Computed values

## elementary step SiC* -> C* + Si* on the Rh(111) surface
rev-vdW-DF2 results
remark: this method missed its lab check
ETS − EIS, with the adsorbed reactant as initial state: 0.20 eV

## the reaction SiH2SiH2* → 2 SiH2* on Ni-terminated δ-Ni2Si(100) (axes b < a < c)
r2SCAN+rVV10//rev-vdW-DF2 results
remark: the same calculation in rev-vdW-DF2 missed its lab check
ETS − EIS, with the adsorbed reactant as initial state: 0.48 eV

## the reaction Mo(NH3)I* → MoI* + NH3* on Mo/N-terminated β-Mo2N(001)
r2SCAN+rVV10//rev-vdW-DF2 results
remark: the same calculation in rev-vdW-DF2 missed its lab check
ETS − EIS, with the adsorbed reactant as initial state: 0.79 eV

## SiH3SiH2(a) → SiH3(a) + SiH2(a), CoSi(100), Co/Si termination
r2SCAN+rVV10//rev-vdW-DF2 results
remark: the same calculation in rev-vdW-DF2 missed its lab check; the saddle has no imaginary mode on a rigid slab; the slab's lower magnetic state isn't used
ETS − EIS, with the adsorbed reactant as initial state: 0.31 eV

## surface reaction Ta(NH3)F2(ads) → Ta(NH2)(HF)F(ads) on N-terminated ε-TaN(10-11)
r2SCAN+rVV10//rev-vdW-DF2 results
remark: the same calculation in rev-vdW-DF2 missed its lab check; only an estimate, as no saddle converged; further bonds break past the saddle
ETS − EIS, with the adsorbed reactant as initial state: 2.26 eV

## *BCl2 → *BCl + *Cl over Mo(111)
r2SCAN+rVV10//rev-vdW-DF2 results
remark: the same calculation in rev-vdW-DF2 missed its lab check
ETS − EIS, with the adsorbed reactant as initial state: 0.10 eV

## dissociation of adsorbed RuCl into adsorbed Ru and Cl on Al-terminated RuAl(100)
RPBE//rev-vdW-DF2 results
ETS − EIS, with the adsorbed reactant as initial state: 0.64 eV

## the reaction Al(N(CH3)2)Cl2* → AlCl2* + N(CH3)2* on Al/Sc-terminated Al3Sc(111)
r2SCAN+rVV10//rev-vdW-DF2 results
remark: the same calculation in rev-vdW-DF2 missed its lab check
ETS − EIS, with the adsorbed reactant as initial state: 0.87 eV
transition-state level on the energy profile, with the gas-phase reactant as zero: -1.26 eV

## the reaction CHNH2* → NH2* + CH* on Ir(111)
rev-vdW-DF2 results
remark: this method missed its lab check
ETS − EIS, with the adsorbed reactant as initial state: 1.09 eV

## scission of CH2C* into CHC* and H* on the (011) face of IrSi terminated by Si (axes b < a < c)
RPBE//rev-vdW-DF2 results
ETS − EIS, with the adsorbed reactant as initial state: 1.28 eV

## SiHN(C(CH3)(NCH3))(CH3)* → Me-amd* + SiH* on the Cu(111) surface, Me-amd: N,N'-dimethylacetamidinate
RPBE//rev-vdW-DF2 results
ETS − EIS, with the adsorbed reactant as initial state: 0.61 eV

## reaction cyclo[C(CH2)CCCHCH]* → CH2C(C)CHCHC* on Sc/Si-terminated ScSi(010) (axes c < a < b)
optB88-vdW//rev-vdW-DF2 results
remark: the same calculation in rev-vdW-DF2 missed its lab check
ETS − EIS, with the adsorbed reactant as initial state: 1.01 eV

## reaction Me-amd* → CH3NC(CH3)NCH2* + H* on Al/Ni-terminated NiAl(110), Me-amd: N,N'-dimethylacetamidinate
r2SCAN+rVV10//rev-vdW-DF2 results
remark: the same calculation in rev-vdW-DF2 missed its lab check
ETS − EIS, with the adsorbed reactant as initial state: 0.94 eV

## reaction Co(iPr-dad)* → Co(CH3CH(CH3)NCHCHNC(CH3)CH3)* + H* on Al/Co-terminated CoAl(110), iPr-dad: 1,4-diisopropyl-1,4-diazabutadiene
rev-vdW-DF2 results
remark: this method missed its lab check
ETS − EIS, with the adsorbed reactant as initial state: 0.12 eV

## dissociation of adsorbed CH3CCC(CH3)O into adsorbed CH3CCCCH3 and O on the Al/Rh-terminated RhAl(110) surface
rev-vdW-DF2 results
remark: this method missed its lab check
ETS − EIS, with the adsorbed reactant as initial state: 1.02 eV
transition-state level on the energy profile, with the gas-phase reactant as zero: -1.78 eV

## scission of SiClCH3* into SiCH3* and Cl* on the (011) face of PtSi terminated by Si (axes b < a < c)
rev-vdW-DF2 results
remark: this method missed its lab check
ETS − EIS, with the adsorbed reactant as initial state: 0.32 eV